Calculated properties

We ran r2SCAN meta-GGA on Hf2V3Pt (R-3m) and found that its energy of the lowest plasmon mode is 17.98 eV. When SrMnF6 (R-3m) is calculated with GW (G0W0 from r²SCAN), the abs(E$_{CBM}$↑ − E$_{CBM}$↓) is 0.17 eV.